DFT results

| Crystal | Space group | System | Method | Change in total cell magnetisation on addition of one gallium atom [μB] |
|---|---|---|---|---|
| Hf3C2N | P-3m1 | interstitial Ga | r2SCAN | 0.00 |
| Mn5Si3-type Zr<sub>5</sub>Si<sub>3</sub> | - | Ga interstitial defect | r2SCAN | 0.00 |